DFT results

1. moissanite-6H (silicon carbide), +3% uniaxial strain along [0001]: PBEsol mean transverse strain -0.245 %
2. delta-Ni2Al3, +3% uniaxial strain along [0001]: PBEsol mean transverse strain -0.546 %
3. Sn2GeSi (P-4m2), +3% uniaxial strain along [001]: r2SCAN mean transverse strain -0.827 %
4. hexagonal molybdenum phosphide, +1.6% uniaxial strain along [0001]: PBEsol mean transverse strain -0.520 %
5. zincblende zinc sulphide, +2% uniaxial strain along [110]: PBEsol (remark: doubtful) mean transverse strain -0.570 %
6. T2-Al2MgC2, -1% uniaxial strain along [11-20]: PBEsol mean transverse strain 0.263 %
7. ε-dititanium nitride, +1.6% uniaxial strain along [110]: PBEsol mean transverse strain -0.300 %
8. Sc2InN3 (I4/mmm), -2.4% uniaxial strain along [001]: PBEsol mean transverse strain 0.659 %
9. hexagonal lithium arsenide (P6_3/mmc), +3% uniaxial strain along [0001]: PBEsol mean transverse strain -0.101 %
10. stishovite (silica) (P4_2/mnm), -3.6% uniaxial strain along [110]: PBEsol mean transverse strain 0.430 %
11. hexagonal ordered Mg0.5Zn0.5O (P-6m2), +1% uniaxial strain along [1-100]: PBEsol mean transverse strain -0.396 %
12. Ti2CSn MAX phase, +2% uniaxial strain along [0001]: PBEsol mean transverse strain -0.408 %
13. wurtzite aluminum nitride, +2.4% uniaxial strain along [1-100]: PBEsol mean transverse strain -0.600 %
14. trigonal Mg2SrN2 (P-3m1), +1.6% uniaxial strain along [11-20]: PBEsol mean transverse strain -0.349 %
15. AlB2-type niobium diboride (P6/mmm), -1% uniaxial strain along [0001]: PBEsol mean transverse strain 0.274 %
16. rhombohedral BTO, +3% uniaxial strain along [0001]: PBEsol mean transverse strain -0.321 %
17. shandite Sn2Ni3S2, +1.2% uniaxial strain along [0001]: PBEsol mean transverse strain -0.397 %
18. tetragonal ordered Ga0.25Al0.75N (P-4m2), +2% uniaxial strain along [001]: PBEsol mean transverse strain -0.686 %